Task: estimate the r2SCAN result for the (0001) surface of ScInS2 [P63/mmc] (remark: may be polar).
Answer: surface energy 0.58 J m-2